DFT results

gaseous SiMe(OMe), name: methoxo(methyl)silicon / B2GP-PLYP-D3(BJ)//ωB97X-D3(BJ) (remark: not checked against measurements) / VIE: 8.27 eV / IP_ad: 7.80 eV
gaseous CI, name: iodomethylidyne radical / r2SCAN-D4//ωB97X-D3(BJ) (remark: not checked against measurements) / VIE: 8.79 eV / vertical electron affinity (VEA): 1.60 eV / adiabatic EA: 1.87 eV / VDE of the anion: 2.08 eV
gaseous Ta(NMe2)2, name: bis(dimethylamido)tantalum / B2GP-PLYP-D3(BJ)//ωB97X-D3(BJ) (remark: not checked against measurements) / VIE: 5.78 eV
gaseous RuEt(CO), name: carbonyl(ethyl)ruthenium / B2GP-PLYP-D3(BJ)//ωB97X-D3(BJ) (remark: not checked against measurements) / VIE: 7.43 eV / vertical electron affinity (VEA): 1.19 eV
gaseous ZrCl3(OPh), name: trichloro(phenoxo)zirconium / ωB97M-V//ωB97X-D3(BJ) (remark: not checked against measurements) / VIE: 8.93 eV / IP_ad: 8.46 eV / vertical electron affinity (VEA): 0.60 eV / adiabatic EA: 1.37 eV / VDE of the anion: 2.24 eV
gaseous MoOCl3, name: trichlorooxomolybdenum / PBE0-D3(BJ)//ωB97X-D3(BJ) (remark: not checked against measurements) / VIE: 8.99 eV / IP_ad: 8.66 eV / vertical electron affinity (VEA): 2.53 eV / adiabatic EA: 3.02 eV / VDE of the anion: 3.44 eV
gaseous WOF2, name: difluorooxotungsten / PBE0-D3(BJ)//ωB97X-D3(BJ) (remark: not checked against measurements) / VIE: 9.28 eV / IP_ad: 9.12 eV / vertical electron affinity (VEA): 1.28 eV / adiabatic EA: 1.53 eV / VDE of the anion: 1.80 eV
gaseous Ir(PF3)3, name: tris(trifluorophosphine)iridium / PBE0-D3(BJ)//ωB97X-D3(BJ) (remark: not checked against measurements) / VIE: 8.19 eV / IP_ad: 7.47 eV / vertical electron affinity (VEA): 2.20 eV / adiabatic EA: 3.23 eV / VDE of the anion: 4.22 eV
gaseous InBr3(PMe3), name: tribromo(trimethylphosphine)indium / PBE0-D3(BJ)//ωB97X-D3(BJ) (remark: not checked against measurements) / VIE: 9.08 eV / adiabatic ionization energy (AIE) with the cation as a loose complex of fragments: 8.61 eV / adiabatic EA: 1.49 eV / VDE of the anion: 2.61 eV
gaseous LaEtCl2, name: dichloro(ethyl)lanthanum / r2SCAN-D4//ωB97X-D3(BJ) (remark: not checked against measurements) / VIE: 8.35 eV / IP_ad: 7.38 eV / vertical electron affinity (VEA): 0.87 eV / adiabatic EA: 1.02 eV / VDE of the anion: 1.21 eV
gaseous Sn(CF3), name: (trifluoromethyl)tin / r2SCAN-D4//ωB97X-D3(BJ) (remark: not checked against measurements) / VIE: 7.87 eV / IP_ad: 7.80 eV / vertical electron affinity (VEA): 1.69 eV / adiabatic EA: 1.81 eV / VDE of the anion: 1.86 eV
gaseous MoCp(NO), name: (cyclopentadienyl)(nitrosyl)molybdenum / ωB97M-V//ωB97X-D3(BJ) (remark: not checked against measurements; a ground state's spin is unsure; spin-contaminated) / VIE: 6.62 eV / IP_ad: 6.42 eV / vertical electron affinity (VEA): 1.03 eV / adiabatic EA: 1.32 eV
gaseous WF(OH), name: fluoro(hydroxo)tungsten / ωB97M-V//ωB97X-D3(BJ) (remark: not checked against measurements; a ground state's spin is unsure) / VIE: 7.93 eV / IP_ad: 7.87 eV / vertical electron affinity (VEA): 0.44 eV / adiabatic EA: 0.70 eV
gaseous ZrF4(thf), name: tetrafluoro(tetrahydrofuran)zirconium / ωB97M-V//ωB97X-D3(BJ) (remark: not checked against measurements) / VIE: 11.10 eV / adiabatic ionization energy (AIE) with the cation as a loose complex of fragments: 9.95 eV
gaseous Sn(OH)4, name: tetrahydroxotin / CCSD(T)//ωB97X-D3(BJ) (remark: not checked against measurements) / VIE: 11.82 eV / IP_ad: 10.82 eV / vertical electron affinity (VEA): 0.31 eV / adiabatic EA: 0.98 eV / VDE of the anion: 2.72 eV
gaseous P(NCO)3, name: tris(isocyanato)phosphine / PBE0-D3(BJ)//ωB97X-D3(BJ) (remark: not checked against measurements) / VIE: 9.60 eV / IP_ad: 8.91 eV / adiabatic EA: 0.89 eV / VDE of the anion: 3.43 eV
gaseous Ru(C4H6)(CO)2, name: (butadiene)dicarbonylruthenium / r2SCAN-D4//ωB97X-D3(BJ) (remark: not checked against measurements) / VIE: 8.17 eV / IP_ad: 7.31 eV / vertical electron affinity (VEA): 1.05 eV / adiabatic EA: 1.43 eV / VDE of the anion: 1.62 eV
gaseous NbFCl, name: chlorofluoroniobium / ωB97M-V//ωB97X-D3(BJ) (remark: not checked against measurements) / VIE: 8.11 eV / IP_ad: 7.97 eV / vertical electron affinity (VEA): 1.18 eV
gaseous BCpCl2, name: dichloro(cyclopentadienyl)borane / r2SCAN-D4//ωB97X-D3(BJ) (remark: not checked against measurements) / VIE: 8.51 eV / IP_ad: 8.20 eV / adiabatic EA: 1.03 eV / VDE of the anion: 1.61 eV
gaseous AsH2Et, name: ethylarsine / ωB97M-V//ωB97X-D3(BJ) / VIE: 9.38 eV / IP_ad: 8.79 eV
gaseous Co(CO)(NO)(CNMe), name: carbonyl(methyl isocyanide)(nitrosyl)cobalt / PBE0-D3(BJ)//ωB97X-D3(BJ) / VIE: 6.91 eV
gaseous Ta(NtBu)H2, name: (tert-butylimido)dihydridotantalum / ωB97M-V//ωB97X-D3(BJ) (remark: not checked against measurements) / VIE: 7.36 eV / IP_ad: 6.99 eV
gaseous SbH2(NHMe), name: dihydrido(methylamido)antimony / PBE0-D3(BJ)//ωB97X-D3(BJ) (remark: not checked against measurements) / VIE: 8.74 eV / IP_ad: 7.91 eV
gaseous AlMe(nBu), name: butyl(methyl)aluminium / PBE0-D3(BJ)//ωB97X-D3(BJ) (remark: not checked against measurements) / VIE: 6.69 eV / vertical electron affinity (VEA): 0.39 eV / adiabatic EA: 0.83 eV / VDE of the anion: 1.08 eV